Computed values

- rutile titanium dioxide [P4$_2$/mnm], uniaxial strain ∥ [100]: -1%: GGA-PBE calculated E$_{gap}$ 1.90 eV; vs observed: unstrained TiO2 (rutile, P42/mnm): band gap = 3.0 eV
- trigonal WNbS$_3$Te [P3m1]: rev-vdW-DF2 average DOS within approximately ±0.2 eV of the Fermi level 0.726 states/eV per atom
- orthorhombic AlTlPAs [Pmm2], pressure: 1 GPa: revTPSS calculated E$_{gap}$ 0.19 eV
- delta-hafnium nitride: GGA-PBEsol average DOS within approximately ±0.2 eV of the Fermi level 0.302 states/eV per atom, average v$_F$ 10.91 10⁵ m/s
- Bi2SeTe2, sheet: r²SCAN ionization energy 5.69 eV
- gallium antimonide, +2.4% (110) biaxial strain: PBE+D4 volume 30.0 Å³/atom
- cubic ZrTiSrBaO$_6$ [F-43m], -2.4% (001) biaxial strain: GGA-PBE calculated E$_{gap}$ 2.27 eV
- monoclinic PdTi$_3$Si$_4$ [Pm], -2% (001) biaxial strain: r²SCAN (remark: doubtful: the cell may not be fully relaxed) unit-cell parameter c 6.747 Å, shortest bond length from Pd to its first coordination sphere 2.421 Å, maximum first-shell Pd–neighbour separation r$_{max}$ 2.969 Å, ε$_⊥$ (normal to the (001) plane) 3.049 %
- orthorhombic nickel germanide, +1.12% shear deformation between [100] and [010]: PET-OMAD-S (machine-learned potential) E(ε) − E(0) 0.539 meV atom⁻¹, shear component of the stress tensor 1.208 GPa
- tantalum diselenide, isolated sheet: GGA-PBEsol mean NN distance 2.587 Å, thickness d from the bottommost to the topmost atom 3.340 Å, lattice parameter along the a axis 3.422 Å, avg. NN distance at the Ta site (6 neighbors) 2.587 Å
- Y3Sc4N7 [R-3m], R-3m order with 43% unlike pairs: MACE-MPA-0+D3(BJ) (machine-learned potential) θ$_D$ from elastic constants 764.9 K
- gamma-TiCu [P4/nmm], -0.8% uniaxial strain along [100]: GGA-PBE average DOS within approximately ±0.2 eV of the Fermi level 0.623 states/eV per atom, average v$_F$ 3.799 10⁵ m/s, E(ε) − E(0) 0.428 meV atom⁻¹, σ (uniaxial, tension positive) -0.836 GPa
- tetragonal AuLi$_3$Br$_4$ [I4/mmm]: PET-MAD-S 1.6 (machine-learned potential) Hill shear modulus 13.61 GPa, E$_{Hill}$ 35.90 GPa, elastic tensor component C$_{11}$ 71.03 GPa, elastic tensor component C$_{12}$ 32.89 GPa, elastic tensor component C$_{13}$ 19.48 GPa, elastic tensor component C$_{33}$ 36.01 GPa
- NaAgO [I4/mmm], started as I4/mmm: HSE06@PBE calculated E$_g$ (direct) 2.577 eV
- orthorhombic Mg$_3$PAs [Pmm2], +3% (010) biaxial strain, out-of-plane dimension fixed: LDA calculated E$_g$ (direct) 1.039 eV
- orthorhombic Al$_2$Ga$_2$Sb$_3$As [Amm2]: GGA-PBE ρ$_{calc}$ 4.635 g/cc, mean NN distance 2.579 Å, lattice parameter along the a axis 8.641 Å, b-axis lattice constant 8.634 Å, unit-cell parameter c 12.17 Å
- Y4Sc3AlN8 [P2/m]: HSEsol calculated E$_g$ (direct) 1.015 eV
- trigonal Hg$_3$Mg$_3$Se$_2$Te$_4$ [P3m1], in the unit cell of Cd$_3$Hg$_3$Se$_2$Te$_4$: PET-MAD-S 1.6 (machine-learned potential) elastic tensor component C$_{44}$ 12.58 GPa, Voigt-Reuss-Hill Poisson ratio ν$_{VRH}$ 0.326, isotropic aggregate V$_P$ 3.116 km s⁻¹, polycrystalline shear wave velocity 1.584 km s⁻¹, θ$_D$ from elastic constants 164.4 K
- InAlO3 [R3c], +1.5% biaxial strain in the (0001) plane: r²SCAN calculated E$_{gap}$ 2.72 eV
- trigonal Pb$_2$Ge$_5$C [P3m1]: MACE-MPA-0 (machine-learned potential) bulk modulus B 53 GPa
- trigonal PtCr$_3$SeTe$_3$ [P3m1]: SevenNet-0 (machine-learned potential) volume 21.9 Å³/atom
- rhombohedral SnZn$_2$SiO$_6$ [R3]: LDA electron band mass 0.26 m0
- tetragonal In$_9$Ru$_5$Gd$_2$ [I4/mmm]: PBE+U largest on-site spin moment 6.950 μ_B
- hexagonal Ga$_2$Ca [P6$_3$/mmc], -1% (0001) biaxial strain: r²SCAN (remark: without LO-TO splitting) highest-frequency Γ mode without LO–TO splitting 241 1/cm